DFT results

wurtzite MgO (ε_[11̄00] = -1.6%, uniaxial) was studied in PBE0@PBE, where its calculated band gap equals 5.87 eV. In the lab, unstrained MgO (Fm-3m) shows a band gap of 7.67 eV (ground-state structure, not zinc-blende).